DFT results

r²SCAN predicts that Al2GeTe (I-42d) (+2.25% shear strain between [100] and [001]) has a mean distance to the nearest neighbour of 2.518 Å, a shortest distance from Al to its first shell of neighbours of 2.443 Å and a longest distance from Al to its first shell of neighbours of 2.761 Å.